When the (0001) Li₅Si₂ surface (space group R-3m, No. 166) is calculated with RPBE, the RPBE molecular adsorption energy of NH₃ is -0.55 eV.